| crystal | system | method | remark | result |
|---|---|---|---|---|
| a shorted capacitor of monoclinic (P21/c) ZrO2 (001) between O-ended RuO2(100) electrodes | 8 cation planes thick, clamped to the polar phase's lattice, twofold axis a along the polar phase's long axis, rutile RuO2 strained to fit the film, abrupt single-domain model | RPBE on r2SCAN+rVV10 geometries | not checked against measurements; an electrode reconstructed | magnitude of the normal component of the electric field within the film 0.0 MV/cm |
| ferroelectric Pca2_1 Hf$_{0.5}$Zr$_{0.5}$O$_2$(001) film sandwiched between Ta-terminated TaN(111) electrodes under short-circuit conditions | 8 cation planes thick, ordered alloy, rock-salt TaN strained to fit the film, abrupt single-domain model, polarization counted from cubic fluorite, with 1 O added for each outermost cation at its top interface, polarized toward the top interface | r2SCAN+rVV10 | not checked against measurements; an electrode reconstructed | out-of-plane electric field in the film (negative when opposite to the polarization) -1.8 MV/cm |